First-principles data

We ran rev-vdW-DF2 on CH₂N(ads) → CH₂(ads) + N(ads) on Al/Cu-terminated θ-CuAl₂(101) (remark: this method missed its lab check) and found that its Ea from the adsorbed reactant is 1.32 eV.
We ran DFT-r2SCAN on antipolar orthorhombic (Pbca) Hf0.5Zr0.5O2 with N on 3.12% of the anion sites and F on 3.12% of the anion sites (σ = 0, single SQS configuration, Hf₁₆Zr₁₆O₆₀N₂F₂) (remark: not checked against measurements) and found that its energy difference from the polar Pca2_1 phase, E − E(Pca2_1) is -12.2 meV per formula unit.
We ran RPBE on r2SCAN geometries on Ni impurity in MoC (molybdenum monocarbide) (P-6m2) (rich limits from the elemental reference phases or the onset of spontaneous vacancy formation, neglecting secondary compound phases) (remark: not checked against measurements) and found that its Q_int (equilibrium, Mo-rich, from the most stable site) is 4.54 eV and its Q_int (equilibrium, C-rich, from the most stable site) is 4.91 eV.
When the etch step PF3(g) → F (on 1 Sn) + PF2 (on 1 O and 1 Sn) (PF3 breaking its P-F bond) on clean rutile SnO₂(110) surface (periodic slab with a lateral area of 1.29 nm²) is calculated with r2SCAN+rVV10 (remark: not checked against measurements; sensitive to the slab's thickness), the E_ads of the reactant (negative if bound) is -0.77 eV and the energy of reaction (infinitely separated reactants to product) is -2.06 eV.
When the (Mg_Ga + V_Ga) complex in GaP (gallium phosphide) (charge -2, atom: Ga with 4 P at 2.35 to 2.66 Å, 3.6 Å from the defect) is calculated with PBEsol ΔSCF on r2SCAN geometries (remark: such values missed their lab check, which had only other elements; one k-point can split like atoms by about 0.3 eV), the binding-energy shift of the Ga 2p photoemission peak from its position in the defect-free material is -0.24 eV.
We ran RPBE ΔSCF on r2SCAN+rVV10 geometries on a C atom (bonded to 3 H and O; one of 3 alike) of intact adsorbed Si(nPr)(OMe)3 on bare (0001)-oriented ruthenium surface (0.63 nm⁻² coverage) (remark: its lab check passed, but had no case like this) and found that its C 1s BE (vs. EF, one-point calibration to experiment) is 286.34 eV.
We ran r2SCAN ΔSCF on an O atom (neighbours Ga at 1.83 Å (which has 4 O), Ga at 1.92 Å (4 O), In at 2.36 Å (6 O), Zn at 2.42 Å (5 O)) in a-In–Ga–Zn–O with cation ratio In:Ga:Zn = 2:3:1 (pristine, quenched model 7) (remark: not checked against measurements; a learned potential made the glass) and found that its O 1s core-level binding energy shift relative to the O average in the defect-free film is 0.40 eV.
When the insertion reaction AlCl₃ + GeH₂ → Al(GeH₂Cl)Cl₂ in the gas phase is calculated with ωB97X-D3(BJ), the molar entropy of the transition structure for elementary step 2 of 2 on the singlet PES relative to the separated reactants (298 K, 1 bar) is -155.9 J/(mol K) and the zero-point vibrational energy (ZPVE) of the transition state relative to the separated reactants for singlet step 2 of 2 is 13.4 kJ/mol.
When the (C_Si + Ga_Si) complex in 4H-silicon carbide (4H polytype, charge -1, Cs symmetry, atom: the defect's C, with 4 C as neighbours) is calculated with DFT-r2SCAN, the Einstein frequency along the stiffest axis (all other atoms fixed) is 727 1/cm, the middle principal Einstein frequency of the atom with the rest of the lattice held fixed is 680 1/cm and the ν̃_E (softest axis, all other atoms fixed) is 675 1/cm.
When an O atom (bonded to 3 Ga; 1.69 Å from the defect) at an O vacancy with one H 4.0 Å away (charge +1; as H on metal; the missing O was bonded to 3 Ga; the metals nearest to the vacant site are Ga at 1.7 Å, Ga at 2.1 Å, Ga at 2.4 Å, Ga at 3.0 Å and Ga at 3.4 Å) in non-crystalline Ga-Zn oxide of metal composition Ga:Zn = 5:1 is calculated with HSE06 on r2SCAN geometries (remark: such values missed their lab check; a learned potential made the glass; includes a lasting rearrangement of the glass), the oxygen-17 quadrupolar coupling C_Q is 6.92 MHz.
We ran DFT-r2SCAN on a Bi_Hf center in HfN (hafnium nitride) (Fm-3m) and found that its QTAIM atomic charge q(Bi) is 1.53 e, its local magnetic moment on Bi is 0 Bohr magnetons, its relaxation volume is 9.6 Å³ and its nearest Bi–N separation is 2.37 Å.
We ran PBEsol on r2SCAN geometries on Au impurity in ZrC (zirconium carbide) (Fm-3m) (rich limits from the elemental reference phases or the onset of spontaneous vacancy formation, neglecting secondary compound phases) (remark: the same calculation in r2SCAN missed its lab check) and found that its Q (V_C mechanism, equilibrium, Zr-rich, from the most stable site) is 3.22 eV and its activation energy for C-vacancy-mediated diffusion at equilibrium under C-rich conditions, referenced to the most stable site is 4.19 eV.
We ran PBEsol ΔSCF on r2SCAN+rVV10 geometries on an N atom (bonded to 2 C and Hf; one of 2 alike) of intact adsorbed Hf(NMe2)4 on (001)-oriented monoclinic HfO₂ after surface hydroxylation (7.6 × 10¹⁴ OH/cm² in bridging sites) (0.95 nm⁻² coverage) (remark: not checked against measurements; at best metastable, as a reacted form is lower) and found that its ΔEB(N 1s) vs. N bonded to 2 C and 1 Hf in Hf(NMe2)4(g) is -0.30 eV.
When the band of the bend of OH bonded to Si (mixed with the Si-O stretch of OH bonded to Si; motion of the slab's own bonds; the higher in wavenumber of 2 such; one mode per cell) at the reacting site after the step Hf-O-H* + TiCl4 → Hf-O-TiCl3* + HCl (earlier: HfCl4 binds at O-H and loses Cl as HCl, then H2O replaces the grafted group's Cl with OH, releasing HCl (three times)) on alpha-cristobalite SiO₂ (101) surface carrying 4.9 × 10¹⁴ single silanols/cm² (lateral cell size 1.6 nm²) is calculated with r2SCAN+rVV10 (remark: the product may have lower forms), the weight of the assigned motion in the band is 42 %.
We ran DD-PBE0 on HSE06 geometries on the (Mg_Zr + Hᵢ) complex in monoclinic zirconia (charge 0, spin 1/2, about C1 symmetry, nucleus: O with 2 Zr at 2.08 to 2.12 Å and 1 O at 2.35 Å, with the most spin) (remark: this charge is never the stable one) and found that its ¹⁷O isotropic hyperfine coupling constant is -40.1 MHz, its anisotropic part b of the ¹⁷O hyperfine interaction (A∥ = a_iso + 2b) is -107 MHz, its ¹⁷O CQ is -12.3 MHz and its spin-up minus spin-down electron count in the atom's Voronoi cell is 0.699 electrons.
We ran DFT-r2SCAN on an O atom (neighbours Ga at 1.88 Å (which has 5 O), Ga at 1.88 Å (4 O), Ga at 2.06 Å (5 O)) in non-crystalline In-Ga oxide of metal composition In:Ga = 1:5 (pristine, quenched model 5) (remark: not checked against measurements; a learned potential made the glass) and found that its O 1s binding energy shift without final-state effects, relative to the O average in the defect-free film is -0.13 eV.
When a C atom (bonded to O and 2 C, and to Cu of the surface; C-O 1.44 Å, C-C 1.47 to 1.51 Å, C-surface Cu 2.00 Å) of intact adsorbed hexafluoroacetylacetone (enol) on bare (100)-oriented copper surface (0.99 nm⁻² coverage) is calculated with r2SCAN ΔSCF on r2SCAN+rVV10 geometries (remark: not checked against measurements), the core-level C 1s binding-energy shift (relative to C bonded to O and 2 C in gaseous Hhfac, 1.31, 1.36 and 1.52 Å from its heavy neighbours, after adding the adsorbate-free surface's work function) is -4.33 eV, the initial-state part of the C 1s shift (relative to C bonded to O and 2 C in gaseous Hhfac, 1.31, 1.36 and 1.52 Å from its heavy neighbours, after adding the adsorbate-free surface's work function) is -1.35 eV and the final-state (screening) part of the C 1s shift (relative to C bonded to O and 2 C in gaseous Hhfac, 1.31, 1.36 and 1.52 Å from its heavy neighbours, after adding the adsorbate-free surface's work function) is -2.98 eV.
We ran r2SCAN on r2SCAN+rVV10 geometries on a surface Al atom (bonded to 5 O, and to O of the adsorbate; 2.0 Å below the adsorbate-free surface's top heavy atom) beside intact adsorbed Ti(OiPr)4 on amorphous Al₂O₃ surface at a coverage of 7.2 OH per nm² (0.45 nm⁻² coverage) (remark: one small patch, and a learned potential made the glass; the surface is metastable, as it has a lower form; a bond of the surface opens) and found that its Bader atomic charge q(Al) in the electronic ground state is 2.52 e and its Bader charge of Al with the core hole (hole charge included) is 2.97 e.
When the reaction O-GaEt2* + N2O → O-GaEt(OEt)* + N2 (oxidant's insertion; following O-H* + GaEt3 → O-GaEt2* + C2H6; the grafted Ga is bonded to one O and one OH of the surface) on hydroxylated (010) surface of β-Ga₂O₃ with terminal and bridging OH densities of 5.8 and 5.8 nm⁻², respectively (1.37 nm² slab cell) is calculated with r2SCAN+rVV10 (remark: not checked against measurements), the activation energy from the adsorbed state is 2.07 eV, the transition-state energy relative to the separated reactants is 1.64 eV, the reverse barrier height with respect to the products in their adsorbed state is 5.07 eV and the ΔE‡_overall, largest rise from any state to a subsequent one, desorption step included is 2.07 eV.
We ran HSE06 at r2SCAN's lattice on the (Ga_Al + Hᵢ) complex in AlN (aluminum nitride) (charge -1, Cs symmetry, local vibrational mode: the highest of 3) and found that its harmonic vibrational frequency is 1687 1/cm.
We ran r2SCAN+rVV10 on a surface Zn atom (bonded to 4 O, and to F of the adsorbate; 1.2 Å below the adsorbate-free surface's top heavy atom) beside intact adsorbed BF3 on hydroxylated wurtzite ZnO(0001) (5.6 bridging OH/nm²) (0.92 nm⁻² coverage) (remark: the slab has an unscreened polarization field; a bond of the surface opens) and found that its Zn-O bond length (min) is 1.98 Å, its longest Zn–O bond length is 2.18 Å and its length of the Zn-F bond to the adsorbed species is 2.18 Å.
We ran harmonic transition-state theory on r2SCAN+rVV10//rev-vdW-DF2 on the reaction Al(CH₃)Cl* → AlCl* + CH₃* on Al/Rh-terminated RhAl(110) precovered with 5.9 Al(CH₃) per nm² (simulation cell of 1.01 nm² in the surface plane) (remark: the same calculation in rev-vdW-DF2 missed its lab check on clean surfaces' barriers; the layer rearranges into a higher form than its reference, and a lower one may exist; a lower path, on which other bonds change too, may exist; only an estimate, as no saddle converged) and found that its base-10 logarithm of the forward reaction rate constant in s⁻¹ at 200 °C is -27.0, its base-10 logarithm of the forward reaction rate constant in s⁻¹ at 300 °C is -20.1, its base-10 logarithm of the forward reaction rate constant in s⁻¹ at 400 °C is -15.2 and its log10 of the reverse rate constant in s⁻¹ at 300 °C, per site at unit coverages is -9.7.
We ran r2SCAN+rVV10 on zinc blende AlN with Sr on 4.17% of the cation sites and Zr on 4.17% of the cation sites (stress-free, one quasi-random Al44Sr2Zr2N48 cell) and found that its mean Bader net atomic charge on aluminum is 2.49 e, its mean Bader net atomic charge on zirconium is 2.27 e, its mean Bader net atomic charge on strontium is 1.38 e and its mean Bader net atomic charge on nitrogen is -2.43 e.
We ran DFT-PBEsol on the band of the rock of CH3 bonded to Si (the highest in wavenumber of 3 such; 3 modes per cell) at the reacting site after the step O-H* + SiMe3(NMe2) → O-SiMe3* + HNMe2 on Si(111), with one OH on each top Si atom (1.2 nm² cell) (remark: not checked against measurements; an idealized termination; the product may have lower forms) and found that its infrared band strength per cell for out-of-plane polarisation is 69 km/mol.